{"formula": "CuIn5Se8", "sg": "F-43m", "xc": "r2SCAN+rVV10", "atomic volume [A^3/atom]": 25.2}
{"formula": "InZnNaCl4", "sg": "P2_1/m", "xc": "r2SCAN+rVV10", "atomic volume [A^3/atom]": 25.8}
{"formula": "TaCaCsS4", "sg": "P2_1/m", "xc": "r2SCAN+rVV10", "atomic volume [A^3/atom]": 29.6}
{"formula": "Ti2ZrCaO7", "sg": "C2", "xc": "r2SCAN", "atomic volume [A^3/atom]": 14.1}
{"formula": "ZrAu4", "sg": "I4/m", "xc": "r2SCAN", "atomic volume [A^3/atom]": 18.0}
{"formula": "CeAl(BO3)2", "sg": "R-3", "xc": "r2SCAN+U", "atomic volume [A^3/atom]": 10.4}
{"formula": "Na2Cr2O7·2H2O", "sg": "P21", "xc": "r2SCAN", "atomic volume [A^3/atom]": 12.0}
{"formula": "TlCsB2I8", "sg": "R-3", "xc": "r2SCAN+rVV10", "atomic volume [A^3/atom]": 39.1}
{"formula": "RbPu2F7", "sg": "Cmmm", "xc": "r2SCAN", "atomic volume [A^3/atom]": 19.9}
{"formula": "Sn2Ag9Ca", "sg": "R-3m", "xc": "r2SCAN", "atomic volume [A^3/atom]": 20.4}
{"formula": "IrZr6As2", "sg": "P-62m", "xc": "r2SCAN", "atomic volume [A^3/atom]": 20.1}
{"formula": "PaPtRbS3", "sg": "Cmcm", "xc": "r2SCAN+rVV10", "atomic volume [A^3/atom]": 24.1}